Simulation summary

Task: estimate the TASK result for orthorhombic Ca5Sn3H (Fmmm).
Answer: N(E) within ~0.4 eV of EF 0.433 states/eV per atom